Within r²SCAN, Hf4AuC2 (space group Cmcm) is found to have a density of states at the Fermi energy including spin-orbit interaction of 0.38 per eV per atom. Within r²SCAN, monoclinic In<sub>7</sub>Au<sub>4</sub>Ca<sub>3</sub> (space group C2/m, monoclinic) is found to have a density of states at the Fermi energy including spin-orbit interaction of 0.36 per eV per atom. Within r²SCAN, orthorhombic SnGa<sub>5</sub> (space group Immm, orthorhombic) is found to have a density of states at the Fermi energy including spin-orbit interaction of 0.46 per eV per atom. Within r²SCAN, tetragonal SnCu<sub>4</sub>La<sub>2</sub>Ge<sub>3</sub> (space group P-4m2, tetragonal) is found to have a density of states at the Fermi energy including spin-orbit interaction of 0.36 per eV per atom.